## aluminum tantalate (AlTaO$_{4}$) (space group C2/m), Cl-on-O substitution (site 1 of 4), site fraction 1/24
PBEsol results
total magnetization of the cell: 1 Bohr magnetons

## HZO (HfZrO$_{4}$) (space group P2$_{1}$/m), (010) slab, 5.4 Å thick layer
PBE0@PBE results
ionization energy: 7.4 eV

## MoWTe$_{4}$ (space group P$\bar{6}$m2)
HSE06@PBE results
calculated max. energy gap near E$_{F}$: 1.155 eV
calculated HOMO-LUMO energy gap ΔE$_{HL}$: 1.155 eV

## BaLi$_{4}$N$_{2}$ (space group I4$_{1}$/amd)
PET-OMAD-S (machine-learned potential) results
elastic constant C$_{44}$: 13.82 GPa
VRH Poisson's ratio: 0.305
polycrystalline longitudinal elastic wave velocity v$_{l}$: 5.121 km/s
polycrystalline shear wave velocity: 2.712 km/s
Debye temperature Θ$_{D}$ from the average sound velocity: 369.1 K

## Ni$_{2}$RuSi$_{6}$ (space group I4/mmm), (100) slab, 7.8 Å thick layer
PBE results
electron work function: 4.8 eV

## W$_{2}$Te$_{3}$S (space group Cm), sheet, 1 monolayer
LDA results
conduction band minimum below the vacuum level: 4.0 eV

## Co$_{2}$Fe (space group P$\bar{3}$m1), (0001) slab, 18.5 Å thick layer
optB88-vdW results
remark: doubtful: it includes the strain energy of another functional's geometry
specific surface energy: 2.4 J m⁻²

## WSi$_{3}$C$_{4}$ (space group P$\bar{4}$3m)
PBEsol results
polycrystalline longitudinal elastic wave velocity v$_{l}$: 7.646 km/s
polycrystalline shear wave velocity: 4.147 km/s
Debye temperature Θ$_{D}$ from the average sound velocity: 615.6 K

## SnSi (space group I$\bar{4}$m2), (100) slab, 13.4 Å thick layer
PBE results
mean NN distance: 2.754 angstrom
film thickness measured between the outermost atomic centers: 10.92 angstrom
min. internuclear distance: 2.727 angstrom

## Hf$_{2}$CN (space group P4/mmm)
PBEsol results
theoretical density: 13.52 g cm⁻³
mean NN distance: 2.272 angstrom
mean separation ⟨d⟩ between carbon and its 6 closest neighbors: 2.274 angstrom
mean separation ⟨d⟩ between nitrogen and its 6 closest neighbors: 2.274 angstrom

## Ti$_{2}$ZrSr$_{2}$BaO$_{9}$ (space group P$\bar{3}$m1)
rigid-ion Morse (force field) results
mean atomic volume: 13 Å³ per atom

## In$_{2}$Cu$_{3}$ScO$_{6}$ (space group C2/m), (010) slab, 14.8 Å thick layer
HSE06 results
ionization energy: 4.8 eV

## Bi$_{2}$AgLiI$_{8}$ (space group C2/m)
r2SCAN results
mean atomic volume: 40 Å³ per atom

## AlInN$_{2}$, (11-20) film, thickness t ≈ 8 Å (ordered-cell indices), Y substitution at the outermost In sites
PBE results
ionization energy: 3.4 eV

## Au3CuSn4 (space group C2/m)
SevenNet-0 (machine-learned potential) results
formation energy: -0.2 eV atom⁻¹

## MoSi2-type Au$_{2}$Al, neutral Au vacancy, supercell of 27 atoms, under aluminum-rich conditions
PBEsol results
remark: doubtful: it includes the strain energy of another functional's geometry
formation energy: 0.7 eV

## pyrite-type copper diselenide, (001) slab, 6.0 Å thick layer
PBE results
remark: doubtful: it includes the strain energy of another functional's geometry
specific surface energy: 0.1 J m⁻²

## HfNbAlC (space group P-3m1)
r2SCAN results
formation energy: -0.7 eV atom⁻¹

## IrAl2 (space group P4/mmm), Sn substituting for Al, 1 in 16
r²SCAN+rVV10 results
density of states N(E) averaged over approximately E$_{F}$ ± 0.4 eV: 0.294 states/eV per atom

## Pt$_{2}$Se$_{2}$TeS (space group Pm)
PBE+D3(BJ) results
density of states N(E) averaged over approximately E$_{F}$ ± 0.4 eV: 0.280 states/eV per atom
ΔE$_{mix}$ vs. P3m1 PtSeTe and P3m1 PtSeS: 19.52 meV atom⁻¹

## zinc-blende indium nitride
r2SCAN results
polycrystalline longitudinal elastic wave velocity v$_{l}$: 5.570 km/s
polycrystalline shear wave velocity: 2.824 km/s
Debye temperature Θ$_{D}$ from the average sound velocity: 376.9 K
observed: InN (P63mc): Debye temperature 660 K (298 K)

## TiNb2Al9 (space group C2/m)
LDA results
mean atomic volume: 15 Å³ per atom

## ordered GaTe0.25Se0.25S0.5 (space group P3m1, No. 156), Sb replacing Te, site fraction 1/4
SevenNet-0+D3(BJ) (machine-learned potential) results
substitutional energy: 0.8 eV

## ZrHf$_{3}$Se$_{8}$, sheet
r2SCAN results
calculated band gap: 1.0 eV

## Ba2Ag2CS (space group P-6m2), neutral S interstitial, 24-atom cell, from the pure elements
PBE+D3 results
remark: doubtful: it includes the strain energy of another functional's geometry
formation energy: 2.9 eV

## Zr$_{2}$CN (space group P4/nmm)
SevenNet-0 (machine-learned potential) results
mean atomic volume: 13 Å³ per atom

## corundum-type indium oxide, (10$\bar{1}$1) slab, 9.2 Å thick layer
PBEsol results
conduction band minimum below the vacuum level: 5.9 eV
observed: In2O3 (Ia-3): electron affinity 4.5 eV

## iridarsenite (iridium diarsenide) (space group P2$_{1}$/c)
PBEsol results
min. internuclear distance: 2.425 angstrom

## Ti$_{3}$HfN$_{4}$ (space group Pmmm), neutral Hf vacancy, simulation box of 32 atoms
PBEsol results
mean outward NN displacement Δr around the defect: 0.017 angstrom
maximum host-atom displacement Δr$_{max}$: 0.096 angstrom

## Bi$_{3}$SbTe$_{6}$, sheet
PBE results
ionization energy: 5.3 eV

## Hf2ZrTiSi8 (space group Pm), neutral Zr-on-Hf antisite (site 2 of 2), 24-atom cell
LDA results
density of states N(E) averaged over approximately E$_{F}$ ± 0.4 eV: 0.251 states/eV per atom

## Al$_{6}$Te$_{2}$SSe$_{3}$, As-on-Se substitution (site 2 of 2) in a sheet, site fraction 1/9
PBEsol results
remark: doubtful
ionization energy: 5.3 eV